According to r2SCAN, a Mn-for-C substitution in 4H-SiC in P6₃mc, hexagonal (manganese shifted off the quasicubic carbon position in the 4H phase, akin to an interstitial with an adjacent vacancy, net charge +1, 2 unpaired electrons) has a displacement of Mn from the lattice site of 1.03 Å.